* cubic Sc2O3 in Ia-3, F on O's site next to a vacancy of Sc: DFT-HSE06 (remark: the host may rearrange around F_O–v_Sc(+2); the host may rearrange around v_Sc(+1)) binding energy E_b (F(O)⁺¹ + v(Sc)⁺¹ ⇌ (F(O)-v(Sc))⁺², isolated defects minus complex) 0.60 eV
* Cd3BeS4 in P-43m, interstitial H, in the growth that favours it most: r²SCAN with HSE06 band edges formation energy for E_F in the middle of the band gap 1.31 eV
* BaRe2O8·H2O in P-1, (001) slab, top layer half a plane of H, then half a plane of O, half a plane of H and 2 O, from the bulk band edges: DFT-HSE06 EA 2.99 eV
* indium gallium telluride InGa2Te3 in C2/m, self-localized electron: r²SCAN+rVV10 (remark: no self-trapped carrier was found) self-trapping energy 0.00 eV
* SrCaSi in Pnma, neutral Sr vacancy, Sr-rich: DFT-r2SCAN formation energy without structural relaxation 3.57 eV
* double perovskite strontium magnesium molybdate in I4/m, Mo(Mg), at the allowed chemical potentials that minimize its formation energy: r²SCAN with HSE06 band edges (remark: further charges may be stable) E_form at the VBM (q = +4) -12.66 eV, E_form at the VBM (q = +3) -9.69 eV, E_form at the VBM (q = +2) -6.27 eV, E_form at the VBM (q = +1) -3.17 eV
* titanium tantalum nitride Ti3TaN4 in Pm-3m, (100) slab, top layer TiTaN2, then Ti2N2: DFT-r2SCAN work function Φ 2.75 eV
* C26H28CdN4O8 in P-1, (010) slab, top layer H, then half a plane of H, CH, C2ON, CH (out of CH2), H (out of CH2), C, C, C, C, H, half a plane of H, CN and H: r²SCAN+rVV10 half the trace of the surface stress tensor (tensile positive) 0.0 N/m
* Al2O3 in C2/m, Si migration by the interstitial mechanism, θ-phase, charge 0: DFT-HSE06 barrier to migration in the [0 1 0] direction 0.34 eV
* YTi0.5Cr0.5O3 in Pnma, random-alloy phase: r²SCAN+U V/N 11.3 Å3/atom
* Mg-Cr-Pd compound MgCrPd6 in P4/mmm, (100) slab, top layer 4 Pd, then MgCrPd2: DFT-r2SCAN work function Φ 4.89 eV
* strontium titanium oxide Sr4Ti4O11 in Amm2: r²SCAN+U ΔE_f -3.31 eV per atom
* Ga2S3 (gallium(III) sulfide) in Imm2, S(i), at the allowed chemical potentials that minimize its formation energy: r²SCAN with HSE06 band edges (remark: further charges may be stable) E_form at the VBM (q = 0) 1.61 eV, E_form at the VBM (q = -1) 4.26 eV, E_form at the VBM (q = -2) 6.04 eV
* SrPt4Ag in F-43m, (100) surface, ending in half a plane of Ag over 2 Pt: DFT-r2SCAN displacement of surface silver atoms away from the middle of the slab -0.40 Å
* Co20Al3B6 in Fm-3m, (110) surface, ending in Co over 4 Co and, on the other side, ending in Co6Al3B2 over Co: DFT-r2SCAN mean surface energy γ 2.53 J m-2, average of the principal surface stresses (mean of both faces, tension positive) 1.9 N/m
* potassium thallium bromide KTlBr4 in Pnna, (101) slab, top layer Br, then Tl, Br, Br, Br and K: r²SCAN+rVV10 surface energy per unit area 0.25 J m-2
* In4SbAs3 in P-43m, dilute solid solution of aluminum: r²SCAN+rVV10 (remark: it replaces In; with a chemical potential of -0.4 eV for the replaced atom) solution energy referenced to the solute's elemental chemical potential -0.70 eV
* strontium copper fluoride SrCuF4 in I4/mcm, (101) slab, top layer F, then Sr, from the bulk band edges: DFT-r2SCAN EA 3.36 eV
* Ge2As2Se5 in P-3m1, As vacancy: DFT-HSE06 (remark: By its imaginary polar vibration the perfect crystal would distort at 0 K, and these numbers are for the undistorted form) acceptor ionization energy (0/−1) 0.00 eV, (0/−1) CTL below the CBM 0.74 eV, (−1/−2) CTL above the VBM 0.00 eV, (−1/−2) CTL below the CBM 0.74 eV, (−2/−3) CTL above the VBM 0.00 eV, (−2/−3) CTL below the CBM 0.74 eV
* orthorhombic yttrium tungstate in Pbcn, (100) slab, top layer O, then O and WO: DFT-r2SCAN surface energy per unit area 0.41 J m-2
* MgTeO4 in P2/c, Sb(Te): r²SCAN with HSE06 band edges (remark: further charges may be stable) unpaired-spin count for q = 0 1, unpaired-spin count for q = -1 0.00
* Sr6Y2Ga4O15 in C2, Eu on Y's site: r²SCAN with HSE06 band edges (+1/0) CTL above the VBM 1.10 eV, donor ionization energy (+1/0) 4.13 eV, acceptor ionization energy (0/−1) 4.10 eV, (0/−1) CTL below the CBM 1.13 eV
* diamond (carbon), (Mg(C) + C(i)) complex: DFT-HSE06 (remark: Mg_C–C_i(+1) has rearranged away from the named sites; Mg_C–C_i(0) has rearranged away from the named sites) metastable (+1/0) CTL above the VBM 3.01 eV, metastable donor ionization energy (+1/0) 2.29 eV
* hafnium palladium aluminum antimonide Hf2Pd2AlSb in I-42d, v(Al): r²SCAN with HSE06 band edges ZPL (e⁻ capture at q = +1) 0.37 eV, d_FC (electron capture, initial charge state +1) 0.10 eV, average phonon energy for electron capture in charge state +1 14 meV, lower bound to the Huang-Rhys S factor for electron capture at a centre in charge state +1 7.4, classical barrier for electron capture by multiphonon emission at a center of charge +1 0.17 eV, free-to-bound emission peak (radiative electron capture, initial q = +1) 0.27 eV